Calculations on BaSrZn2O4 (Pmn2_1) with DFT-LDA (remark: doubtful: the reference from which the result counts may be unsound) yield an energy of mixing from SrZnO2 and BaZnO2 in the Pnma structure of 19.05 meV/atom.